DFT-LDA predicts that a neutral In-site vacancy in YSc2InN4 (P2/m) (32-atom supercell) has a calculated widest DOS gap near the Fermi level EF of 0.809 eV and a calculated HOMO-LUMO gap of 0.000 eV. DFT (PBEsol) gives the (11-20) surface of Sn2GeSTe2 (P3m1) (6.3 Å film) an E_vac − E_CBM of 4.18 eV. PET-OMat-S (machine-learned potential) gives a neutral Ga-site vacancy (site 2 of 2) in In2Ga2AlN5 (R3m) (vs. pure elements, 40 atoms/cell) a formation energy of 4.25 eV. PBE+D3(BJ) gives Cd2TeS (P-4m2) an ω_max(Γ) of the simulation cell of 254.4 cm^-1. DFT (PBEsol) predicts that a NbRu2Ti(110) slab (Fm-3m) (6.6 Å thick) (remark: doubtful) has a density of electronic states g(E) within roughly 0.2 eV on either side of the Fermi level of 0.742 states/eV per atom. DFT (PBE) gives a ZrV2N3(10-10) slab (P-3m1) (5.2 Å thick) a calculated band gap of 0.00 eV. DFT (PBEsol) gives Te3Se (Im-3m) a theoretical density of 6.652 g cm⁻³, a nearest-neighbor distance averaged over all atoms of 3.066 angstrom, a mean separation ⟨d⟩ between tellurium and its 6 closest neighbors of 3.066 angstrom and a mean separation ⟨d⟩ between selenium and its 6 closest neighbors of 3.066 angstrom. DFT (PBEsol) predicts that ScAlGa2O6 (R3) has a heat of formation of -2.64 eV/atom. DFT (PBEsol) predicts that a R-manganese dioxide(001) slab (9.3 Å thick) (remark: not the ground state) has an E_vac − E_CBM of 6.16 eV. In experiments on MnO2 (β, P42/mnm), the electron affinity is 5.29 eV (pyrolytic, high vacuum after heat treatment). r²SCAN0 gives an O-for-P substitution in In6P3SbAs2 (P31m) (1 out of 9) (remark: doubtful) a total spin magnetic moment of the cell of 1 μ_B. LAK gives an I-for-Se substitution (site 6 of 7) in Ta2W2Se7Te (P1) (1 out of 14) a density of electronic states g(E) within roughly 0.4 eV on either side of the Fermi level of 0.337 states/eV per atom. PBE+D3(BJ) predicts that a neutral Sn-site vacancy in TiSnS4 (P-3m1) (vs. pure elements, 24 atoms/cell) has a formation energy of 3.51 eV.